Calculations on the mean line of the regular Si atoms inside the amorphous SiO2 in a stack of SiO2 on Si(110) (model 2) with PBEsol ΔSCF on HSE06 geometries (remark: one small model of the interface; the frozen core made Si's shifts 12% too large in test molecules; includes this model's interface dipole) yield a Si 2p core-electron binding energy shift (ΔCEBE), with the average inside the silicon set to zero of 3.74 eV.